Calculated properties

## L10 iron platinum
PBEsol with spin-orbit coupling, self-consistent results
magnetic anisotropy constant K (PBEsol, self-consistent): 14.4 MJ/m³
MAE per magnetic atom (PBEsol, self-consistent): 2.501 meV